chalcopyrite CuGaTe2 (I-42d) by PBEsol+D3(BJ) → heat of formation -0.08 eV per atom; vs expt.: formation enthalpy = -168.2 kJ/mol, or -0.4358 eV/atom
B2Ga2N3Sb (R3m, rhombohedral) by PBEsol → heat of formation -0.06 eV per atom
AlInN4Sc2 (Cmmm, orthorhombic) by SevenNet-0 (machine-learned potential) → heat of formation -1.18 eV per atom
MoS2Se6Ti2W (Pmm2, orthorhombic) by revTPSS (remark: doubtful: it includes the strain energy of another functional's geometry) → heat of formation -0.82 eV per atom
K5PS (P4/mmm, tetragonal) by PET-OMat-S (machine-learned potential) → heat of formation -0.55 eV per atom
GeNiSb (R-3m, rhombohedral) by r2SCAN → heat of formation -0.09 eV per atom
BaGeMg2SiSr (Imm2, orthorhombic) by optB86b-vdW (remark: doubtful: it includes the strain energy of another functional's geometry) → heat of formation -0.52 eV per atom
Hf3Ni2Cu (P4/mmm) by optB86b-vdW → heat of formation -0.33 eV per atom
AuPd (R-3m, rhombohedral) by HSE06 (remark: doubtful: it includes the strain energy of another functional's geometry) → heat of formation -0.10 eV per atom
CTi2 (P-31m, trigonal) by WC (remark: doubtful: it includes the strain energy of another functional's geometry) → heat of formation -0.65 eV per atom
BaF6Pb2 (Immm, orthorhombic) by OFR2 (remark: doubtful: it includes the strain energy of another functional's geometry) → heat of formation -2.87 eV per atom
Ta2VB4 (Immm) by HSE06 → heat of formation -0.84 eV per atom
Cu2HOCl (P4mm) by rVV10 → heat of formation -0.52 eV per atom
NbRbS2 (P-6m2, hexagonal) by PBEsol → heat of formation -1.25 eV per atom
GeHf4InN2 (P-6m2, hexagonal) by LDA → heat of formation -1.45 eV per atom
NbTe2Cl2 (C2/m) by LDA (remark: doubtful: it includes the strain energy of another functional's geometry) → heat of formation -0.84 eV per atom
AgScZr2 (Pmm2, orthorhombic) by PBEsol → heat of formation -0.12 eV per atom
La3H2FCl6 (Cm) by SevenNet-l3i5+D3(BJ) (machine-learned potential) → heat of formation -2.35 eV per atom
Na2BaSnO4 (I-42m) by r2SCAN → heat of formation -2.07 eV per atom
La2Sr (I4/mmm, tetragonal) by vdW-DF3-opt2 → heat of formation 0.07 eV per atom
SrSnSSe (P4/mmm) by PET-MAD-S 1.6 (machine-learned potential) → heat of formation -1.41 eV per atom
AgCl6IrK2 (P-3m1, trigonal) by PET-OMat-S (machine-learned potential) → heat of formation -1.25 eV per atom
NiRuSi2Zr (I-4m2, tetragonal) by HSE06 → heat of formation -0.90 eV per atom
ordered SiSe1.5S0.5 (C2, monoclinic) by PET-OMAD-S+D3(BJ) (machine-learned potential) (remark: doubtful: it relaxed to a cell whose proportions differ from the given one's by over 8%) → heat of formation -0.47 eV per atom